| compound | symmetry | system | functional | density of states N(E) averaged over approximately EF ± 0.4 eV [states/eV per atom] | highest spin moment of any atom [μB] | largest magnitude of the atomic orbital moment μL [μB] |
|---|---|---|---|---|---|---|
| NpAlGa | P6/mmm | +1.2% biaxial strain in the (0001) plane | PBEsol+SOC | 1.364 | 3.235 | 2.452 |